Computed values

At the optB88-vdW level, GeSi3 in P2/m, No. 10 ((010) plane strained biaxially by -1%) shows an E_strain of 2.591 meV/atom and an average of the two in-plane principal stresses (tension taken as positive) of -1.980 GPa.

At the PET-OMat-S (machine-learned potential) level, Sn2AuCu2Ag in I4mm, No. 107 (sheared by +3.6% between the [110] and [001] axes) shows an E_strain of 1.754 meV/atom and a τ of 0.718 GPa.

At the r2SCAN level, cubic boron arsenide in F-43m, No. 216 (uniaxially strained by +0.8% along [110]) shows an E_strain of 0.837 meV/atom and an applied uniaxial stress (σ > 0 for tension) of 2.503 GPa.

At the PBEsol level, Sr2OPo in P4/nmm (+4.5% shear strain between [001] and [110]) shows an E_strain of 2.513 meV/atom and a τ of 0.658 GPa.

According to r2SCAN+D3(BJ), orthorhombic antimony selenide ((010) plane strained biaxially by -3%) (remark: doubtful) has an E_strain of 7.585 meV/atom.

At the PBEsol level, Pb6CdSe7 in I4/mmm (+1% biaxial strain in the (110) plane, other dimensions held) shows an E_strain of 2.396 meV/atom and an average of the two in-plane principal stresses (tension taken as positive) of 1.348 GPa.

At the PBEsol level, SnSr2O2SeS in Cm, No. 8 ((100) plane strained biaxially by +0.5%) shows an E_strain of 0.354 meV/atom and an average of the two in-plane principal stresses (tension taken as positive) of 0.557 GPa.

According to PBEsol, Hf4SnPbAs6 in I-42m (-0.8% biaxial strain in the (100) plane) has an E_strain of 2.264 meV/atom and an average of the two in-plane principal stresses (tension taken as positive) of -2.316 GPa.

At the PET-MAD-S 1.6 (machine-learned potential) level, wurtzite zinc oxide ((10-10) plane strained biaxially by +1.6%) shows an E_strain of 3.654 meV/atom and an average of the two in-plane principal stresses (tension taken as positive) of 3.072 GPa.

According to Tersoff (force field), Ge3Si5 in R3m (+1.6% uniaxial strain along [0001], other dimensions held) has an E_strain of 2.928 meV/atom and an applied uniaxial stress (σ > 0 for tension) of 2.772 GPa.

At the PBEsol level, AgTeO in P1, No. 1 ((001) plane strained biaxially by -3%) shows an E_strain of 4.532 meV/atom and an average of the two in-plane principal stresses (tension taken as positive) of -1.212 GPa.

According to MACE-MPA-0 (machine-learned potential), yttrium pentaphosphide (YP5) in P21/m, No. 11 (uniaxially strained by +0.8% along [010]) has an E_strain of 0.426 meV/atom and an applied uniaxial stress (σ > 0 for tension) of 0.818 GPa.

At the vdW-DF3-opt2 level, 4H-zinc sulfide (uniaxially strained by +2.4% along [11-20]) shows an E_strain of 2.661 meV/atom and an applied uniaxial stress (σ > 0 for tension) of 2.071 GPa.

According to LDA, MgRbH2F in P4/mmm, No. 123 (uniaxially strained by +1.5% along [110]) has an E_strain of 0.920 meV/atom and an applied uniaxial stress (σ > 0 for tension) of 1.521 GPa.

According to TM, tungsten trioxide (WO3) in P-421m, No. 113 ((100) plane strained biaxially by -0.75%) (remark: doubtful: the cells may differ in a second way, such as a distortion that only some of them made, so their differences needn't come from the stated change) has an E_strain of -3.939 meV/atom.

At the GFN1-xTB (tight binding) level, boron nitride (BN) in F-43m, No. 216 (sheared by +2.25% between the [110] and [001] axes) shows an E_strain of 4.028 meV/atom and a τ of 9.751 GPa.